Simulation summary

transition-state theory on optB88-vdW//r2SCAN+rVV10 run on bare (001) face of TiSi2 in the C54 structure (Strukturbericht notation), reaction Si(nPr)(OMe)3 → C6H15O3Si* + H* (by C-H scission; Si(nPr)(OMe)3 = trimethoxy(propyl)silane), 1.57 nm² supercell, gas pressure 10 Pa (remark: r2SCAN+rVV10 missed its lab check on sticking probabilities; a lower, reacted state exists; assumes that the H is carried off; includes a rearrangement of the surface; the slab has a lower form; with estimated vibrations) finished: lg(r_net / s⁻¹) per site, competing pathways excluded, T = 150 °C = -1.9, lg(r_net / s⁻¹) per site, competing pathways excluded, T = 250 °C = 0.8, lg(r_net / s⁻¹) per site, competing pathways excluded, T = 350 °C = 2.4, lg(r_net / s⁻¹) per site, competing pathways excluded, T = 450 °C = 1.9
ωB97X-D3(BJ) run on gaseous Cr(PF3)3, name: tris(trifluorophosphine)chromium (remark: a ground state's spin is unsure) finished: Cr partial atomic charge (Hirshfeld) = 0.11 e, least positive Hirshfeld charge on one trifluorophosphine ligand = -0.09 e, most positive Hirshfeld charge on one trifluorophosphine ligand = -0.01 e, Hirshfeld spin density on Cr = 3.63, lowest Hirshfeld spin population on one trifluorophosphine ligand = 0.04, highest Hirshfeld spin population on one trifluorophosphine ligand = 0.16
PBEsol ΔSCF on r2SCAN+rVV10 geometries run on gaseous tetrachlorooxotungsten (WOCl4), W atom (bonded to O and 4 Cl), isolated, in vacuum (remark: its lab check passed, but lacked some of these elements; functionals disagree widely; less sure for a transition metal in a compound) finished: W 4f7/2 chemical shift referenced to the tungsten atom bonded to 6 F in the free WF6 molecule = -2.77 eV
LAK on r2SCAN geometries run on underdense amorphous InGaZnO4 of density 5.53 g/cm³, Ga atom (bonded to 4 O; 2.99 Å from the defect) at an O vacancy (charge +2; the missing O was bonded to 2 In and 1 Ga; nearest metals In at 2.5 Å, Ga at 3.0 Å, In at 3.0 Å, Zn at 3.1 Å and In at 3.3 Å) (remark: such values missed their lab check; a learned potential made the glass) finished: C_Q (e²qQ/h) of ⁷¹Ga = -27.4 MHz
HSE06 (partly with r2SCAN force constants) + T-matrix and Boltzmann transport run on ZnO, point defect Li_Zn, -1 charge state, 1 × 10²⁰ defects per cm³, excluding scattering by free carriers, isotropic average (remark: the same calculation in r2SCAN missed its lab check on dopants that give free carriers; the defect's scattering is probably a little low) finished: lattice thermal conductivity (T = 300 K, boundary mean free path Λ_b = 20 nm) = 9.59 W/m-K, lattice thermal conductivity (T = 300 K, boundary mean free path Λ_b = 100 nm) = 18.5 W/m-K, lattice thermal conductivity (T = 300 K, boundary mean free path Λ_b = 1000 nm) = 31.6 W/m-K
rev-vdW-DF2 run on CH2C(CH2)CHO adsorbed on Ru(0001) finished: net QTAIM charge on the adsorbate = -0.78 e, ΔWF on adsorption, 1.02 nm² per adsorbate = -0.48 eV, highest harmonic wavenumber of the adsorbate = 3068 cm^-1
rev-vdW-DF2 run on the reaction Ti(CH3)Cl3* + H* → TiCl3* + CH4* on N/Ti-terminated TiN(100) (remark: this method puts whole depositions too far uphill) finished: energy of reaction with all species adsorbed separately = -0.04 eV
RPBE run on the Σ11 (113)[1-10] symmetric tilt grain boundary in fluorite NiSi2 (remark: not checked against measurements) finished: grain boundary energy = 0.630 J/m2
HSE06 on r2SCAN geometries run on amorphous In2O3, O atom (bonded to 3 In at 2.05 to 2.09 Å) (the higher in coupling of 2 such), defect-free, quenched sample 2 (remark: such values missed their lab check; a learned potential made the glass) finished: ¹⁷O quadrupolar coupling constant C_Q = 6.19 MHz
CCSD(T)//ωB97X-D3(BJ) run on gaseous disilazane finished: vertical ionisation energy (VIE) = 9.88 eV, adiabatic ionisation energy = 9.33 eV
transition-state theory on HSE06-D3(BJ)//r2SCAN+rVV10 run on F/Si(100)-(2×1) with F-Si-Si-F dimers, etch step (*O)(*Si)(*SiF)SiF + HF(g) → (*O)(*SiF)SiF2 + *SiH (HF breaking the Si-Si back bond; O inserted in one of its back bonds), A_cell = 1.18 nm² (remark: r2SCAN+rVV10 missed its lab check on barriers) finished: log10(r/s⁻¹) for barrier crossing per vacant site from the gas at 1 Torr and 25 °C = -17.7, log10(r/s⁻¹) for barrier crossing per vacant site from the gas at 1 Torr and 250 °C = -8.8, log10(r/s⁻¹) for barrier crossing per vacant site from the gas at 1 Torr and 600 °C = -3.9, log10 of the rate constant in s⁻¹ for passage from the adsorbed state through the TS at 25 °C = -13.8, log10 of the rate constant in s⁻¹ for passage from the adsorbed state through the TS at 250 °C = -2.7, log10 of the rate constant in s⁻¹ for passage from the adsorbed state through the TS at 600 °C = 3.2
RPBE//rev-vdW-DF2 run on CHCC(a) → CH(a) + C2(a) at the Si-terminated TaSi2(10-12) surface (remark: the surface itself rearranges) finished: activation barrier relative to the adsorbed reactant = 1.45 eV
optB88-vdW//rev-vdW-DF2 run on elementary step SiClOCH(CH2N(CH3)2)(CH3)* → SiCl* + dmap* over Ni-terminated δ-Ni2Si(100) in the b < a < c setting, dmap: 1-dimethylamino-2-propoxide (remark: the same calculation in rev-vdW-DF2 missed its lab check; the barrier may be far too high, as the path may not begin at the reactant's lowest pose) finished: activation barrier relative to the adsorbed reactant = 1.19 eV
r2SCAN+rVV10 run on LaF3(0001), reaction La(py)* + 3 F* → La vacancy + LaF3(py)(g) (py = pyridine) at a top La atom (originally bonded to 9 F), 1.33 nm² cell (remark: not checked against measurements) finished: etch product desorption energy = 6.19 eV
PBEsol ΔSCF on r2SCAN+rVV10 geometries run on amorphous Al2O3 with 7.2 OH groups/nm², C atom (in a molecule with no bond to the surface; bonded to H and 2 C; one of 2 alike) of intact adsorbed pyrrole, adsorption density 0.90 nm⁻² (remark: one small patch, and a learned potential made the glass; the surface is metastable, as it has a lower form; a bond of the surface opens) finished: C 1s BE (vs. E_vac of the adsorbate-free surface, one-point calibration to experiment) = 289.16 eV
r2SCAN+rVV10 run on methylated amorphous SiO2 (a model of SiOCH), with 2.8 Si-CH3 and 1.4 OH per nm², reaction O-H* + RuCpEt(CO)2 → O-RuEt(CO)2* + CpH (RuCpEt(CO)2 = dicarbonyl(cyclopentadienyl)(ethyl)ruthenium) at a full inhibitor layer of (dimethylamino)trimethylsilane (bound by SiMe3(NMe2) + H* → SiC3H9* + C2H7N; 0.7 per nm²), 1.45 nm² cell (remark: one patch of a glass that a learned potential made; the slab may have a lower form) finished: transition-state H–C distance (reacting atoms) = 1.32 Å, transition-state Ru–O distance (reacting atoms) = 2.10 Å, transition-state O–H distance (reacting atoms) = 1.31 Å, shortest reacting Ru–C distance at the TS (of 5) = 2.43 Å, TS Ru–C distance (reacting, longest of 5) = 3.28 Å
r2SCAN run on Au [Fm-3m], vanadium (V, which isn't a vacancy) on Au's site next to a vacancy of Au, in the lowest form on its migration path (remark: a doubtful electronic state) finished: local magnetic moment on the solute atom = 2.5 Bohr magnetons, difference in total spin moment between the defective and perfect supercells, M(defect) − M(perfect) = 3.2 Bohr magnetons
HSE06 at r2SCAN's lattice run on 4H-SiC, O_i–N_C pair, 4H polytype, charge -1, Cs symmetry, local vibrational mode: the 2nd highest of 2 found about its light atoms, mostly of atoms other than the defect's O and N, in a phonon gap (remark: its lab check passed, but had no case like this; further local modes may be missing) finished: harm. freq. = 668 cm^-1
PBEsol on r2SCAN geometries run on additional Cu atom in organosilicate glass (SiCOH) with a 25% fraction of CH2 bridging groups, Fermi level at the middle of the band gap (remark: not checked against measurements; the glass is a bond-switching model) finished: minimum-energy charge state q = 1 e
RPBE//rev-vdW-DF2 run on adsorbed SiBr3CH3 on W(110) (remark: the same calculation in rev-vdW-DF2 missed its lab check) finished: adsorption energy ΔE_ads (exothermic negative) = 0.39 eV, formation energy relative to CH4(g), SiH4(g), HBr(g) and H2(g) = -1.47 eV
transition-state theory on optB88-vdW//r2SCAN+rVV10 run on amorphous HfO2 with 6.7 OH per nm², tetrakis(ethylmethylamido)hafnium adsorbed on a full inhibitor layer of (dimethylamino)trimethylsilane (bound by SiMe3(NMe2) + H* → SiC3H9* + C2H7N; 2.5 per nm²), 1.19 nm² cell, gas at 10 Pa (remark: not checked against measurements; one patch of a glass that a learned potential made; with estimated vibrations) finished: log10 θ_mol,eq (fractional, non-reactive) at 250 °C = -4.9
ωB97M-V/SMD//B3LYP-D4 run on third transition state in the aqueous cleavage of the Si-O bond of Si(OH)-O at a corner of the prism Si6O9, on the edge between its two triangles, whose other corners bear H (a cluster model of SiO2) by acid hydrolysis with H3O⁺, 3 further explicit waters, etchant at 1 mol/L, associative path; at this point: Si-O breaks and H transfer finished: Wiberg bond index of the Si–O bond to the leaving group = 0.21, charge of the central Si in Knizia's intrinsic atomic orbital scheme = 1.92 e, net atomic charge of the leaving O from IAO population analysis = -0.86 e
CCSD(T)//PBE0-D3(BJ) run on gas-phase reaction CoCp(cod) + H2 → CoH(cod) + CpH, cod: 1,5-cyclooctadiene (remark: not checked against measurements; a ground state's spin is unsure) finished: reaction enthalpy at 298 K = 282.9 kJ/mol
LDA run on ZrO2 in the polar orthorhombic Pca2_1 structure with La replacing 12.5% and Ce replacing 6.25% of the cations, charge-balanced by vacancies on 3.12% of the O sites, stress-free, Zr26La4Ce2O62 SQS supercell, one configuration (remark: not checked against measurements; the polar phase is strongly distorted) finished: a-axis lattice parameter = 5.227 Å, b lattice parameter = 5.135 Å, unit-cell parameter c = 5.137 Å
scalar-relativistic r2SCAN run on isolated neutral Se–Xe diatomic system, lowest-lying state found, unrestricted orbitals finished: N_α − N_β at R = 0.8 Å = 0.00, N_α − N_β at R = 0.9 Å = 0.00, N_α − N_β at R = 1 Å = 0.00, N_α − N_β at R = 1.1 Å = 0.00, N_α − N_β at R = 1.2 Å = 0.00, N_α − N_β at R = 1.3 Å = 0.00
ωB97M-V/SMD//B3LYP-D4 run on the second transition state in the aqueous cleavage of the Si-O bond of Si(CH3)(OH)2-OSiH3 (a cluster model of a low-k organosilicate) by H2F3⁻, 3 further explicit waters, etchant at 1 mol/L, associative path; at this point: H transfer finished: Wiberg bond index of the Si–O bond to the leaving group = 0.69, charge of the central Si in Knizia's intrinsic atomic orbital scheme = 1.81 e, net atomic charge of the leaving O from IAO population analysis = -1.02 e
ωB97M-V//ωB97X-D3(BJ) run on gas-phase dissociation InMe(NMe3) → InMe + NMe3 (remark: not checked against measurements) finished: dissociation energy at 0 K = 0.47 eV
PBEsol ΔSCF on r2SCAN+rVV10 geometries run on Ir(111) surface with a 1/4 ML (2×2) oxygen overlayer in fcc hollow sites, C atom (bonded to 2 C and N, and to Ir of the surface) of intact adsorbed aniline, adsorption density 0.98 nm⁻² (remark: its lab check passed, but had no case like this; a bond of the surface opens) finished: binding energy of the C 1s photoemission line (zero at the Fermi level, calibrated using one measured line) = 285.85 eV
r2SCAN run on GaN [P63mc], wurtzite, [2-1-10] tension under constant 2 GPa hydrostatic tensile stress, other stress components relaxed, stress and strain relative to the hydrostatic state finished: volume change at 15% tensile strain = 6.6 %, volume change at 17.5% tensile strain = 7.5 %, volume change at 20% tensile strain = 8.1 %, volume change at 22.5% tensile strain = 8.7 %, volume change at 25% tensile strain = 9.0 %, volume change at 27.5% tensile strain = 8.7 %
r2SCAN+rVV10 run on rutile-phase TiO2 containing 2 Sc and 1 W in place of Ti atoms per 8 formula units, lowest-energy configuration found, zero stress, space group Imm2 (remark: not checked against measurements) finished: maximum displacement d_max of O from its ideal site = 0.12 Å
RPBE run on Ru at the coincidence interface of Cu(111) with N-terminated WC-type TaN(0001), one solute atom per 0.66 nm², matched at 4:3 surface cells, rotated by 30°, TaN strained by -0.6% and -0.6% (remark: not checked against measurements; an idealized interface, with no sites tried inside the TaN) finished: segregation energy at the most stable site, relative to a substitutional site in bulk Cu (negative = favorable segregation) = -0.26 eV
r2SCAN+rVV10 run on hydroxylated (010) β-Ga2O3 (OH coverage: 5.8 nm⁻² terminal, 5.8 nm⁻² bridging), band of the bend of OH bonded to Ga (the 2nd highest in wavenumber of 4 such; 2 modes per cell), 1.4 nm² per periodic cell (remark: such values missed their lab check in r2SCAN+rVV10; noisy force constants) finished: harmonic wavenumber of the lowest mode in the band = 946 cm^-1, highest harmonic frequency in the band = 952 cm^-1